Task: estimate the r2SCAN meta-GGA result for Mg4Zn3CdS8 [C2, No. 5].
Answer: hole mass (harmonic mean over directions) 0.577 m_e

Task: estimate the DFT (PBEsol) result for anatase HfO2 [I41/amd] (remark: doubtful).
Answer: hole mass (harmonic mean over directions) 1.061 m_e

Q: What does DFT (PBEsol) give for Cs2CdS2 [Ibam, No. 72] (remark: doubtful)?
A: The hole mass (harmonic mean over directions) is 1.755 m_e.

Task: estimate the rev-vdW-DF2 result for La2GeCl2 [R-3m, No. 166] ((0001)-plane biaxial strain: +1.6%).
Answer: hole mass (harmonic mean over directions) 0.807 m_e, energy relative to the unstrained cell 3.823 meV/atom and mean in-plane stress, positive in tension 1.312 GPa

Task: estimate the rev-vdW-DF2 result for Sn3SiS4Se4 [P2/m, No. 10] (at the lattice parameters of Sn3GeS4Se4).
Answer: hole mass (harmonic mean over directions) 0.787 m_e

Q: What does r2SCAN meta-GGA give for K2PdH3Cl [Amm2, No. 38] (remark: doubtful)?
A: The hole mass (harmonic mean over directions) is 1.014 m_e.

Q: What does DFT (PBEsol) give for kyanite (Al2SiO5) [P-1, No. 2] (+1.5% uniaxial strain parallel to [010])?
A: The hole mass (harmonic mean over directions) is 2.601 m_e, the energy relative to the unstrained cell is 1.817 meV/atom and the uniaxial stress, positive in tension is 4.502 GPa.

Q: What does DFT-LDA give for Kr [Fm-3m] (at 6 GPa)?
A: The hole mass (harmonic mean over directions) is 0.868 m_e.

Task: estimate the r2SCAN+D3(BJ) result for C14H8Se2 [Pbca, No. 61] (at 2 GPa).
Answer: hole mass (harmonic mean over directions) 1.138 m_e

Task: estimate the rVV10 result for C6H10N4O [P-1, No. 2] (remark: doubtful).
Answer: hole mass (harmonic mean over directions) 4.839 m_e

Q: What does rev-vdW-DF2 give for HfSn3S8 [P3m1, No. 156]?
A: The hole mass (harmonic mean over directions) is 1.125 m_e.

Q: What does optB88-vdW give for wurtzite lithium bromide [P63mc, No. 186] (at 4.5 GPa)?
A: The hole mass (harmonic mean over directions) is 0.901 m_e.

Q: What does DFT (PBEsol) give for ordered Mg0.25Zn0.75Se [P-43m, No. 215] (at the lattice parameters of MgZn3Po4)?
A: The hole mass (harmonic mean over directions) is 0.139 m_e, the elastic constant C11 is 27.95 GPa, the elastic constant C12 is -3.09 GPa and the elastic constant C44 is -1.80 GPa.

Q: What does DFT (PBEsol) give for barium metaniobate [Pmma, No. 51] ((010)-plane biaxial strain: +1.6%) (remark: doubtful)?
A: The hole mass (harmonic mean over directions) is 2.051 m_e.

Task: estimate the r2SCAN+rVV10 result for BNH5Br [Cmc21] (remark: doubtful).
Answer: hole mass (harmonic mean over directions) 1.481 m_e

Task: estimate the r2SCAN meta-GGA result for NaZrPO5 [C2/c, No. 15] ((001)-plane biaxial strain: +2.4%) (remark: doubtful).
Answer: hole mass (harmonic mean over directions) 0.884 m_e